Relaxed structures from a DFT study of the reaction HCOOH* → HCOO* + H* on Ir(211) precovered with 12.8 F per nm²

They can include metastable forms and reference structures, such as a clean host or a free molecule. Learned potentials proposed many of the starting structures, and made any amorphous part.

A slab (F14Ir72), relaxed in rev-vdW-DF2 with the first 36 atoms held:
86
Lattice="10.5678 0 0 -2.1136 10.3543 0 0 0 25" pbc="T T F"
Ir 9.511 0.863 6
Ir 7.397 2.589 6
Ir 5.284 4.314 6
Ir 3.17 6.04 6
Ir 1.057 7.766 6
Ir -1.057 9.492 6
Ir 3.523 0 6.788
Ir 1.409 1.726 6.788
Ir -0.705 3.451 6.788
Ir 7.75 5.177 6.788
Ir 5.636 6.903 6.788
Ir 3.523 8.629 6.788
Ir 5.988 0.863 7.575
Ir 3.875 2.589 7.575
Ir 1.761 4.314 7.575
Ir -0.352 6.04 7.575
Ir 8.102 7.766 7.575
Ir 5.988 9.492 7.575
Ir 0 0 8.363
Ir 8.454 1.726 8.363
Ir 6.341 3.451 8.363
Ir 4.227 5.177 8.363
Ir 2.114 6.903 8.363
Ir 0 8.629 8.363
Ir 2.466 0.863 9.151
Ir 0.352 2.589 9.151
Ir 8.806 4.314 9.151
Ir 6.693 6.04 9.151
Ir 4.579 7.766 9.151
Ir 2.466 9.492 9.151
Ir 7.045 0 9.938
Ir 4.932 1.726 9.938
Ir 2.818 3.451 9.938
Ir 0.705 5.177 9.938
Ir -1.409 6.903 9.938
Ir 7.045 8.629 9.938
Ir 9.508 0.835 10.701
Ir 7.373 2.58 10.705
Ir 5.264 4.299 10.731
Ir 3.148 6.014 10.731
Ir 1.04 7.741 10.727
Ir -1.075 9.466 10.738
Ir 9.843 3.422 11.438
Ir 1.411 1.695 11.477
Ir 7.72 5.174 11.485
Ir 5.626 6.892 11.503
Ir 3.509 8.616 11.507
Ir 1.408 10.336 11.501
Ir 6.005 0.864 12.342
Ir 3.879 2.579 12.288
Ir 1.763 4.33 12.33
Ir -0.361 6.054 12.281
Ir 5.984 9.494 12.309
Ir 8.115 7.768 12.371
Ir 0.021 0.053 13.048
Ir 8.454 1.719 13.057
Ir 6.383 3.487 13.053
Ir 4.266 5.23 13.063
Ir 2.148 6.95 13.061
Ir 0.048 8.681 13.055
Ir 8.839 4.256 13.736
Ir 2.469 0.897 13.796
Ir 0.325 2.608 13.753
Ir 6.715 6.053 13.805
Ir 4.604 7.786 13.792
Ir 2.484 9.53 13.797
Ir 7.102 0.012 14.591
Ir 4.847 1.696 14.6
Ir 2.655 3.355 14.585
Ir 0.592 4.986 14.591
Ir 9.106 6.685 14.611
Ir 6.958 8.606 14.611
F 6.212 3.199 15.137
F 3.913 4.901 15.116
F 1.858 6.551 15.102
F -0.212 8.285 15.084
F 8.212 10.207 15.141
F 2.123 0.453 15.64
F 4.259 7.418 15.643
F 2.19 9.122 15.647
F 6.36 5.637 15.651
F 6.032 0.843 16.149
F 8.013 7.663 16.134
F 3.68 2.498 16.187
F -0.465 5.682 16.245
F 5.919 9.508 16.232
